Computed values

crystal, system, theory, remark, result
pristine Pt(111), "ordered monolayer of the phosphonic acid C18H39O3P (R-PO(OH)2 → RPO3* + H2, R = octadecyl), grafting density 5 molecules/nm², 1 per simulation cell", optB88-vdW on rev-vdW-DF2 geometries, not checked against measurements, "ΔE_rxn per molecule (vs uncoated surface + gas, negative if favourable) -1.88 eV"
theta-TaN(0001) terminated by Ta, "ordered monolayer of the thiol C8H18S (R-SH → RS* + ½ H2, R = octyl), grafting density 4.48 molecules/nm², 1 per simulation cell", rev-vdW-DF2, "not checked against measurements; the uncoated surface has a lower, rebuilt form", "ΔE_rxn per molecule (vs uncoated surface + gas, negative if favourable) -3.57 eV; ΔE_rxn per unit area (vs uncoated surface + gas, negative if exothermic) -16.0 eV/nm²"
pristine W(110), "ordered monolayer of the phosphonic acid C18H39O3P (R-PO(OH)2 → RPO3H* + ½ H2, R = octadecyl), grafting density 3.54 molecules/nm², 1 per simulation cell", r²SCAN+rVV10 on rev-vdW-DF2 geometries, not checked against measurements, "ΔE_rxn per molecule (vs uncoated surface + gas, negative if favourable) -4.27 eV; work function of the bare surface 5.01 eV"
adsorbate-free GaN(10-10), "ordered monolayer of the thiol C2H6S (R-SH → RS* + H*, R = ethyl, H* on a surface anion), grafting density 4.06 molecules/nm², 2 per simulation cell", optB88-vdW on rev-vdW-DF2 geometries, not checked against measurements, "ΔE_rxn per molecule (vs uncoated surface + gas, negative if favourable) -2.94 eV"
adsorbate-free NiAl(110), "ordered monolayer of the carboxylic acid C13H26O2 (R-COOH → RCOO* + ½ H2, R = dodecyl), grafting density 4.33 molecules/nm², 1 per simulation cell", rev-vdW-DF2, not checked against measurements, "ΔE_rxn per molecule (vs uncoated surface + gas, negative if favourable) -2.48 eV; ΔE_rxn per unit area (vs uncoated surface + gas, negative if exothermic) -10.7 eV/nm²; work function of the bare surface 4.95 eV"
bare Ni(111), "ordered monolayer of the thiol C12H26S (R-SH → RS* + ½ H2, R = dodecyl), 4.81 molecules per nm², 1 per cell", BEEF-vdW on rev-vdW-DF2 geometries, not checked against measurements, "ΔE_rxn per molecule (vs uncoated surface + gas, negative if favourable) -1.97 eV; work function of the bare surface 5.28 eV"
pristine Ru(0001), "ordered monolayer of the carboxylic acid C7HF5O2 (R-COOH → RCOO* + ½ H2, R = pentafluorophenyl), grafting density 3.17 molecules/nm², 2 per simulation cell", r²SCAN+rVV10 on rev-vdW-DF2 geometries, not checked against measurements, "ΔE_rxn per molecule (vs uncoated surface + gas, negative if favourable) -2.05 eV; work function of the bare surface 5.18 eV"
bare hexagonal La2O3(0001), "ordered monolayer of the thiol C8H18S (R-SH → RS* + H*, R = octyl, H* on a surface anion), 2.99 molecules per nm², 2 per cell", optB88-vdW on rev-vdW-DF2 geometries, not checked against measurements; includes a rearrangement of the surface, "ΔE_rxn per molecule (vs uncoated surface + gas, negative if favourable) -1.88 eV"
bare rutile TiO2(110), "ordered monolayer of the alcohol C18H38O (R-OH → RO* + H*, R = octadecyl, H* on a surface anion), grafting density 2.61 molecules/nm², 1 per simulation cell", BEEF-vdW on rev-vdW-DF2 geometries, not checked against measurements; sensitive to the slab's thickness, "ΔE_rxn per molecule (vs uncoated surface + gas, negative if favourable) -1.99 eV"
"hydroxylated wurtzite ZnO(0001), with 5.6 bridging OH per nm²", "ordered monolayer of the aminosilane C22H49NSi (O-H* + R-SiMe2(NMe2) → O-SiMe2R* + HNMe2, R = octadecyl), 2.22 molecules per nm², 2 per cell", optB88-vdW on rev-vdW-DF2 geometries, not checked against measurements; the polar slab has an unscreened field, "ΔE_rxn per molecule (vs uncoated surface + gas, negative if favourable) -2.78 eV"
pristine Cu(110), "ordered monolayer of the amine C10H6F17N (R-NH2 → RNH2*, R = 1H,1H,2H,2H-perfluorodecyl), grafting density 3.19 molecules/nm², 2 per simulation cell", rev-vdW-DF2, not checked against measurements; a thicker slab binds a little more weakly, "ΔE_rxn per molecule (vs uncoated surface + gas, negative if favourable) -1.52 eV; ΔE_rxn per unit area (vs uncoated surface + gas, negative if exothermic) -4.8 eV/nm²"
pristine Au(111), "ordered monolayer of the phosphonic acid C18H39O3P (R-PO(OH)2 → RPO3* + H2, R = octadecyl), grafting density 4.58 molecules/nm², 1 per simulation cell", BEEF-vdW on rev-vdW-DF2 geometries, not checked against measurements; without the herringbone reconstruction, "ΔE_rxn per molecule (vs uncoated surface + gas, negative if favourable) 0.68 eV; work function of the bare surface 5.33 eV"